r2SCAN+rVV10 gives wurtzite AlN with Gd on 33.3% of the cation sites ((0001) film at -3% biaxial strain, one quasi-random Al32Gd16N48 cell, single domain) (remark: not checked against measurements) an elastic constant C11 of 248 GPa, an elastic constant C12 of 133 GPa, an elastic constant C13 of 128 GPa, an elastic constant C33 of 288 GPa and an elastic constant C44 of 44 GPa.
DFT-LDA gives wurtzite AlN with 16.7% Be and 16.7% Hf on the cation sublattice (stress-free, one quasi-random Al32Be8Hf8N48 cell, single domain) (remark: not checked against measurements) an elastic constant C11 of 317 GPa, an elastic constant C12 of 149 GPa, an elastic constant C13 of 136 GPa, an elastic constant C33 of 259 GPa and an elastic constant C44 of 106 GPa.
r2SCAN+rVV10 predicts that Gd-substituted wurtzite GaN (33.3% cation-site substitution) ((0001) film at -2% biaxial strain, one quasi-random Ga32Gd16N48 cell, single domain) (remark: not checked against measurements) has an elastic constant C11 of 225 GPa, an elastic constant C12 of 125 GPa, an elastic constant C13 of 124 GPa, an elastic constant C33 of 253 GPa and an elastic constant C44 of 43 GPa.
r2SCAN meta-GGA predicts that Be-substituted wurtzite ZnO (25% cation-site substitution) ((0001) film at -1% biaxial strain, one quasi-random Zn36Be12O48 cell, single domain) (remark: not checked against measurements) has an elastic constant C11 of 249 GPa, an elastic constant C12 of 136 GPa, an elastic constant C13 of 114 GPa, an elastic constant C33 of 254 GPa and an elastic constant C44 of 50 GPa.
DFT-LDA predicts that Ga-substituted wurtzite Al0.75Sc0.25N (8.33% cation-site substitution) ((0001) film at +2% biaxial strain, one quasi-random Al32Sc12Ga4N48 cell, single domain) (remark: not checked against measurements) has an elastic constant C11 of 305 GPa, an elastic constant C12 of 139 GPa, an elastic constant C13 of 131 GPa, an elastic constant C33 of 188 GPa and an elastic constant C44 of 112 GPa.
r2SCAN meta-GGA predicts that wurtzite ZnO with 8.33% Na and 8.33% Ga on the cation sublattice (stress-free, one quasi-random Zn40Na4Ga4O48 cell, single domain) (remark: not checked against measurements) has an elastic constant C11 of 192 GPa, an elastic constant C12 of 115 GPa, an elastic constant C13 of 100 GPa, an elastic constant C33 of 186 GPa and an elastic constant C44 of 37 GPa.
DFT (PBEsol) predicts that polar orthorhombic (Pca21) HfO2 with Gd on 6.25% of the cation sites and compensating vacancies on 1.56% of the O sites ((111) film at +2% biaxial strain, one quasi-random Hf30Gd2O63 cell, single domain, axis 1 the long one and 3 along the polarization as counted from fluorite) (remark: not checked against measurements) has an elastic constant C11 of 285 GPa, an elastic constant C22 of 356 GPa, an elastic constant C33 of 356 GPa, an elastic constant C23 of 108 GPa, an elastic constant C13 of 78 GPa and an elastic constant C12 of 103 GPa.
r2SCAN+rVV10 predicts that wurtzite AlN with 16.7% Zn and 16.7% Zr on the cation sublattice ((0001) film at +2% biaxial strain, one quasi-random Al32Zn8Zr8N48 cell, single domain) (remark: not checked against measurements) has an elastic constant C11 of 294 GPa, an elastic constant C12 of 126 GPa, an elastic constant C13 of 118 GPa, an elastic constant C33 of 224 GPa and an elastic constant C44 of 103 GPa.
DFT-LDA predicts that wurtzite GaN with Mg on 8.33% of the cation sites and Zr on 8.33% of the cation sites ((0001) film at 0% biaxial strain, one quasi-random Ga40Mg4Zr4N48 cell, single domain) (remark: not checked against measurements) has an elastic constant C11 of 321 GPa, an elastic constant C12 of 138 GPa, an elastic constant C13 of 110 GPa, an elastic constant C33 of 324 GPa and an elastic constant C44 of 83 GPa.
HSE06 hybrid DFT gives wurtzite GaN with Mg on 18.8% of the cation sites and compensating vacancies on 6.25% of the N sites (stress-free, one quasi-random Ga39Mg9N45 cell, single domain) (remark: not checked against measurements) an elastic constant C11 of 269 GPa, an elastic constant C12 of 109 GPa, an elastic constant C13 of 84 GPa, an elastic constant C33 of 297 GPa and an elastic constant C44 of 75 GPa.
r2SCAN meta-GGA gives B-substituted wurtzite GaN (8.33% cation-site substitution) ((0001) film at +2% biaxial strain, one quasi-random Ga44B4N48 cell, single domain) (remark: not checked against measurements) an elastic constant C11 of 340 GPa, an elastic constant C12 of 104 GPa, an elastic constant C13 of 92 GPa, an elastic constant C33 of 377 GPa and an elastic constant C44 of 106 GPa.
DFT-LDA predicts that tin-doped wurtzite ZnO (4.17% of the cation sites) with 4.17% compensating cation vacancies (stress-free, one quasi-random Zn44Sn2O48 cell, single domain) (remark: not checked against measurements; the gap is narrow, which makes responses unsure) has an elastic constant C11 of 192 GPa, an elastic constant C12 of 120 GPa, an elastic constant C13 of 101 GPa, an elastic constant C33 of 178 GPa and an elastic constant C44 of 37 GPa.
DFT-LDA gives the polar Pca2₁ phase of ZrO2 with 12.5 cat.% Sn (stress-free, one quasi-random Zr28Sn4O64 cell, single domain, axis 1 the long one and 3 along the polarization as counted from fluorite) (remark: not checked against measurements) an elastic constant C11 of 346 GPa, an elastic constant C22 of 382 GPa, an elastic constant C33 of 361 GPa, an elastic constant C23 of 123 GPa, an elastic constant C13 of 97 GPa and an elastic constant C12 of 142 GPa.
HSE06 hybrid DFT gives wurtzite Ga0.75Sc0.25N with B on 8.33% of the cation sites (stress-free, one quasi-random Ga32Sc12B4N48 cell, single domain) (remark: not checked against measurements) an elastic constant C11 of 280 GPa, an elastic constant C12 of 129 GPa, an elastic constant C13 of 114 GPa, an elastic constant C33 of 272 GPa and an elastic constant C44 of 83 GPa.
r2SCAN meta-GGA predicts that polar orthorhombic (Pca21) HfO2 with Ba on 6.25% of the cation sites and compensating vacancies on 3.12% of the O sites (stress-free, one quasi-random Hf30Ba2O62 cell, single domain, axis 1 the long one and 3 along the polarization as counted from fluorite) (remark: not checked against measurements) has an elastic constant C11 of 337 GPa, an elastic constant C22 of 337 GPa, an elastic constant C33 of 352 GPa, an elastic constant C23 of 109 GPa, an elastic constant C13 of 96 GPa and an elastic constant C12 of 119 GPa.
r2SCAN+rVV10 gives B-substituted wurtzite AlN (4.17% cation-site substitution) ((0001) film at -2% biaxial strain, one quasi-random Al46B2N48 cell, single domain) (remark: not checked against measurements) an elastic constant C11 of 457 GPa, an elastic constant C12 of 174 GPa, an elastic constant C13 of 113 GPa, an elastic constant C33 of 450 GPa and an elastic constant C44 of 117 GPa.
r2SCAN meta-GGA predicts that La-substituted wurtzite AlN (8.33% cation-site substitution) ((0001) film at 0% biaxial strain, one quasi-random Al44La4N48 cell, single domain) (remark: not checked against measurements) has an elastic constant C11 of 336 GPa, an elastic constant C12 of 134 GPa, an elastic constant C13 of 106 GPa, an elastic constant C33 of 336 GPa and an elastic constant C44 of 98 GPa.
DFT (PBEsol) predicts that wurtzite AlN with 12.5% Ca and 12.5% Hf on the cation sublattice (stress-free, one quasi-random Al36Ca6Hf6N48 cell, single domain) (remark: not checked against measurements) has an elastic constant C11 of 283 GPa, an elastic constant C12 of 135 GPa, an elastic constant C13 of 116 GPa, an elastic constant C33 of 222 GPa and an elastic constant C44 of 87 GPa.
r2SCAN meta-GGA gives wurtzite AlN with Sc on 8.33% of the cation sites ((0001) film at -3% biaxial strain, one quasi-random Al44Sc4N48 cell, single domain) (remark: not checked against measurements) an elastic constant C11 of 427 GPa, an elastic constant C12 of 181 GPa, an elastic constant C13 of 122 GPa, an elastic constant C33 of 417 GPa and an elastic constant C44 of 100 GPa.
r2SCAN meta-GGA gives polar orthorhombic Hf0.5Zr0.5O2 (space group Pca2₁) ((101) film at -1% biaxial strain, one quasi-random Hf16Zr16O64 cell, single domain, axis 1 the long one and 3 along the polarization as counted from fluorite) (remark: not checked against measurements) an elastic constant C11 of 397 GPa, an elastic constant C22 of 401 GPa, an elastic constant C33 of 398 GPa, an elastic constant C23 of 134 GPa, an elastic constant C13 of 117 GPa and an elastic constant C12 of 160 GPa.
DFT (PBEsol) predicts that polar orthorhombic (Pca21) ZrO2 with Ga on 6.25% of the cation sites and compensating vacancies on 1.56% of the O sites ((001) film at -3% biaxial strain, one quasi-random Zr30Ga2O63 cell, single domain, axis 1 the long one and 3 along the polarization as counted from fluorite) (remark: not checked against measurements) has an elastic constant C11 of 406 GPa, an elastic constant C22 of 387 GPa, an elastic constant C33 of 418 GPa, an elastic constant C23 of 161 GPa, an elastic constant C13 of 131 GPa and an elastic constant C12 of 208 GPa.
DFT (PBEsol) gives polar orthorhombic (Pca21) Hf0.5Zr0.5O2 with La on 6.25% of the cation sites and compensating vacancies on 1.56% of the O sites ((001) film at +2% biaxial strain, one quasi-random Hf15Zr15La2O63 cell, single domain, axis 1 the long one and 3 along the polarization as counted from fluorite) (remark: not checked against measurements) an elastic constant C11 of 226 GPa, an elastic constant C22 of 327 GPa, an elastic constant C33 of 320 GPa, an elastic constant C23 of 103 GPa, an elastic constant C13 of 71 GPa and an elastic constant C12 of 71 GPa.
DFT (PBEsol) predicts that B-substituted wurtzite GaN (4.17% cation-site substitution) ((0001) film at +1% biaxial strain, one quasi-random Ga46B2N48 cell, single domain) (remark: not checked against measurements) has an elastic constant C11 of 335 GPa, an elastic constant C12 of 114 GPa, an elastic constant C13 of 90 GPa, an elastic constant C33 of 373 GPa and an elastic constant C44 of 96 GPa.
DFT-LDA predicts that wurtzite AlN with 4.17% of the anions replaced by As (stress-free, Al48N46As2 cell, single domain) (remark: not checked against measurements) has an elastic constant C11 of 371 GPa, an elastic constant C12 of 140 GPa, an elastic constant C13 of 104 GPa, an elastic constant C33 of 364 GPa and an elastic constant C44 of 107 GPa.